{"compound": "InGaZnO4 in a low-density amorphous state at 5.53 g/cm³", "system": "O atom (bonded to 3 In and 1 Zn; 3.71 Å from the defect) at an O vacancy (charge +2; the missing O was bonded to 2 Ga and 3 Zn; nearest metals Zn at 2.1 Å, Ga at 2.2 Å, Zn at 2.4 Å, Zn at 2.4 Å and Ga at 2.8 Å)", "method": "r²SCAN", "remark": "such values missed their lab check; a learned potential made the glass; includes a lasting rearrangement of the glass; the sign means little, as η is near 1", "nuclear quadrupole coupling constant C_Q of ¹⁷O [MHz]": 3.28, "electric field gradient asymmetry parameter": 0.92}
{"compound": "amorphous In-Ga-Zn oxide (In:Ga:Zn = 4:1:1)", "system": "O atom (bonded to 2 In, 1 Ga and 1 Zn at 1.90 to 2.32 Å), defect-free, quenched sample 3", "method": "r2SCAN with semicore states", "remark": "such values missed their lab check; a learned potential made the glass", "nuclear quadrupole coupling constant C_Q of ¹⁷O [MHz]": -2.91}
{"compound": "amorphous In-Ga-Zn-O (In:Ga:Zn = 10:1:1)", "system": "O atom (neighbours Zn at 1.99 Å (which has 4 O), In at 2.17 Å (5 O), In at 2.28 Å (6 O), In at 2.38 Å (6 O); 2.6 Å from the defect) at an O vacancy (charge +2; the missing O was bonded to 3 In; nearest metals In at 2.4 Å, In at 2.6 Å, In at 2.9 Å, In at 2.9 Å and Zn at 3.2 Å)", "method": "LAK on r2SCAN geometries", "remark": "such values missed their lab check; a learned potential made the glass", "nuclear quadrupole coupling constant C_Q of ¹⁷O [MHz]": 2.39, "electric field gradient asymmetry parameter": 0.52}
{"compound": "amorphous indium zinc oxide with an atomic In:Zn ratio of 1:2", "system": "O atom (bonded to 2 In and 2 Zn; 3.05 Å from the defect) at an O vacancy holding two H (charge +2; as one H on metal and a hydroxyl; the missing O was bonded to 2 In and 2 Zn; nearest metals Zn at 1.9 Å, In at 2.0 Å, In at 2.3 Å, Zn at 3.0 Å and Zn at 3.5 Å)", "method": "r²SCAN", "remark": "such values missed their lab check; a learned potential made the glass", "nuclear quadrupole coupling constant C_Q of ¹⁷O [MHz]": 2.17, "electric field gradient asymmetry parameter": 0.34}
{"compound": "amorphous indium zinc oxide with an atomic In:Zn ratio of 2:1", "system": "O atom (bonded to 3 In and 1 Zn; 2.61 Å from the defect) at an O vacancy (charge 0; the missing O was bonded to 3 In and 1 Zn; nearest metals In at 1.7 Å, Zn at 1.8 Å, In at 2.2 Å, In at 3.0 Å and In at 3.3 Å)", "method": "LAK on r2SCAN geometries", "remark": "such values missed their lab check; a learned potential made the glass; it may ionize in a larger cell", "nuclear quadrupole coupling constant C_Q of ¹⁷O [MHz]": 1.77}
{"compound": "amorphous gallium zinc oxide with an atomic Ga:Zn ratio of 1:2", "system": "O atom (bonded to 2 Ga and 2 Zn; 3.55 Å from the defect) at an O vacancy (charge 0; the missing O was bonded to 1 Ga and 3 Zn; nearest metals Zn at 1.5 Å, Ga at 1.7 Å, Zn at 2.0 Å, Zn at 3.1 Å and Zn at 3.2 Å)", "method": "HSE06 on r2SCAN geometries", "remark": "such values missed their lab check; a learned potential made the glass", "nuclear quadrupole coupling constant C_Q of ¹⁷O [MHz]": 2.52}
{"compound": "amorphous In-Zn oxide (In:Zn = 1:1)", "system": "O atom (bonded to 1 In and 4 Zn at 1.94 to 2.36 Å), defect-free, quenched sample 3", "method": "LAK on r2SCAN geometries", "remark": "such values missed their lab check; a learned potential made the glass", "nuclear quadrupole coupling constant C_Q of ¹⁷O [MHz]": 3.04}
{"compound": "amorphous In-Ga-Zn-O (In:Ga:Zn = 1:3:6)", "system": "O atom (bonded to 1 In and 3 Zn; 3.42 Å from the defect) at an O vacancy (charge +2; the missing O was bonded to 1 Ga and 3 Zn; nearest metals Zn at 1.9 Å, Zn at 2.4 Å, Ga at 2.8 Å, Zn at 3.0 Å and Zn at 3.1 Å)", "method": "r²SCAN", "remark": "such values missed their lab check; a learned potential made the glass", "nuclear quadrupole coupling constant C_Q of ¹⁷O [MHz]": -2.21, "electric field gradient asymmetry parameter": 0.87}
{"compound": "amorphous In-Ga-Zn-O (In:Ga:Zn = 1:3:2)", "system": "O atom (bonded to 2 Ga and 1 Zn at 1.83 to 1.99 Å) (the higher in coupling of 2 such), defect-free, melt-quenched sample 4", "method": "r²SCAN", "remark": "such values missed their lab check; a learned potential made the glass", "nuclear quadrupole coupling constant C_Q of ¹⁷O [MHz]": 5.26, "electric field gradient asymmetry parameter": 0.47}
{"compound": "amorphous In2O3", "system": "O atom (bonded to 4 In; to 3 In without the defect; 2.68 Å from the defect) at interstitial H (charge -1; as a hydroxyl; nearest metals In at 2.4 Å, In at 2.5 Å, In at 2.6 Å, In at 2.8 Å and In at 3.1 Å)", "method": "LAK on r2SCAN geometries", "remark": "such values missed their lab check; a learned potential made the glass; the structure isn't a minimum in HSE06; metals trap two of the electrons, and in HSE06 such forms are almost never as stable as charge +1; includes a lasting rearrangement of the glass", "nuclear quadrupole coupling constant C_Q of ¹⁷O [MHz]": 3.21}
{"compound": "amorphous In-Ga oxide (In:Ga = 1:1)", "system": "O atom (bonded to 2 In and 1 Ga at 1.89 to 2.19 Å), defect-free, quenched sample 1", "method": "r2SCAN with semicore states", "remark": "such values missed their lab check; a learned potential made the glass", "nuclear quadrupole coupling constant C_Q of ¹⁷O [MHz]": 5.06}
{"compound": "amorphous In-Ga-Zn-O (In:Ga:Zn = 4:2:3)", "system": "O atom (bonded to 4 In; 3.08 Å from the defect) at interstitial H (charge +1; as a hydroxyl; nearest metals Zn at 2.3 Å, Zn at 2.6 Å, Zn at 2.7 Å, In at 2.8 Å and In at 2.8 Å)", "method": "HSE06 on r2SCAN geometries", "remark": "such values missed their lab check; a learned potential made the glass", "nuclear quadrupole coupling constant C_Q of ¹⁷O [MHz]": -2.18}